First-principles data

Rb2NaLiSe2 (space group P-4m2) (on the lattice of Cs2NaLiSe2) was studied in GGA-PBEsol, where its average distance from each atom to its closest neighbor equals 3.105 angstrom and its mean distance d_avg of the 9 nearest atoms from the Rb site equals 3.608 angstrom.

Within PET-OMat-S (machine-learned potential), Pb2CdSnS4 (space group R3m) is found to have an elastic constant C44 of 21.75 GPa, a Hill-averaged Poisson ratio of 0.362, an isotropic aggregate VP of 3.491 km s⁻¹, a polycrystalline transverse sound velocity of 1.626 km s⁻¹ and a Debye temperature (elastic) of 186.6 K.

Within HISS, HgZn4Te5 (space group Imm2) is found to have a theoretical band-gap energy of 1.93 eV.

Cd4STe3 (space group C2/m, No. 12) was studied in GGA-PBEsol, where its V/N equals 25.2 Å³/atom.

Within r2SCAN0, SrV2O6 (strontium metavanadate) (space group C2/m, No. 12) (+1.6% (010) biaxial strain) is found to have a theoretical lowest direct bandgap of 5.287 eV.

Within rSCAN, MnRb2Cl4Br2 (space group I4/mmm, No. 139) (in the K2MnCl4Br2 lattice) is found to have a net magnetic moment μ of 0.33 Bohr magnetons per atom.

BaMgAg2V2O8 (space group P-3) was studied in r²SCAN (remark: doubtful), where its orientationally averaged effective hole mass (harmonic average) equals 2.244 m_0.

Within r²SCAN, CdPb4SSe4 (space group I-4m2) is found to have a theoretical lowest direct bandgap of 0.875 eV.

Within PET-OMat-S+D3(BJ) (machine-learned potential), Zn2Cd6Se5Te3 (space group P3m1, No. 156) is found to have a bulk elastic modulus of 47 GPa.

Within DFT-LDA, K2AgIrCl6 (space group P-3m1) is found to have a theoretical band-gap energy of 1.54 eV.

Within HSE, Rb3Cr3SeS5 (space group Cm) is found to have a V/N of 22.1 Å³/atom.

Within GGA-PBEsol, TiZr2Pt (space group Ama2) is found to have a formation enthalpy of -0.59 eV per atom.